Q: What does PBE give for SnHf2SiO8 in P2?
A: The formation energy per atom is -2.76 eV per atom.

Q: What does SevenNet-l3i5 (machine-learned potential) give for Ga2Sc2SbN5 in I-4m2?
A: The elastic tensor component C11 is 209.8 GPa, the elastic tensor component C12 is 79.29 GPa, the elastic tensor component C13 is 120.5 GPa, the elastic tensor component C33 is 191.4 GPa and the elastic tensor component C44 is -538.8 GPa.

Q: What does PET-OMat-S (machine-learned potential) give for TaSi3C4 in P3m1?
A: The formation energy per atom is -0.07 eV per atom.

Q: What does HSEsol give for LaAgTi2O6 in P4/mmm (+3.6% biaxial strain in the (001) plane)?
A: The calculated Eg^dir is 3.429 eV.

Task: estimate the LDA result for AlGaPAs in Pmm2 (-1.6% uniaxial strain along [010]).
Answer: calculated Eg^dir 1.155 eV

Q: What does PBEsol give for SnZrSrBaO6 in P4/nmm?
A: The formation energy per atom is -2.85 eV per atom.

Q: What does rSCAN give for Ta2As3 in C2/m?
A: The V/N is 19.2 Å^3/atom.

Q: What does PBEsol give for Sn3PtS7Se in R3m (+0.5% uniaxial strain along [0001])?
A: The mean strain normal to the load axis is -0.110 %.

Task: estimate the PBE+D3(BJ) result for Al4Te2SeS in P3m1 (-1.6% biaxial strain in the (0001) plane) (remark: without LO-TO splitting).
Answer: maximum zone-center phonon frequency (no LO-TO splitting) 462 cm^-1

Task: estimate the WC result for MoW2 in P-3m1.
Answer: D(E) averaged from about 0.2 eV below to about 0.2 eV above EF 0.501 states/eV per atom and average vF 7.920 10⁵ m/s

Q: What does WC give for KMgYN2 in P-4m2 (at 3 GPa)?
A: The orientationally averaged effective hole mass (harmonic average) is 2.626 m_e.

Q: What does revPBE+D3(BJ) give for an ultrathin sheet of GaIn3Se3S (+1.2% biaxial strain in its plane)?
A: The me* is 0.19 m_e.

Q: What does PBE give for an ultrathin sheet of VBiBr6 (+2% uniaxial strain along a shortest lattice vector)?
A: The mean NN distance is 2.601 Å, the thickness excluding van der Waals radii is 3.036 Å, the smallest first-neighbour distance of bismuth is 2.875 Å, the distance from Bi to its farthest first-shell neighbor is 2.897 Å and the in-plane transverse strain is -0.981 %.

Q: What does PBE+U give for MnFe2K5O6 in I-42d?
A: The largest on-site spin moment is 4.310 μ_B.

Q: What does GFN1-xTB (tight binding) give for AlGa3As3Sb in P3m1 (-1.2% biaxial strain in the (10-10) plane)?
A: The energy difference ΔE with respect to the unstrained lattice is 2.285 meV per atom and the half-trace of the in-plane stress tensor (compression negative) is -1.262 GPa.

Q: What does WC give for yttrium tantalate in I-4m2?
A: The orientationally averaged effective hole mass (harmonic average) is 2.882 m_e.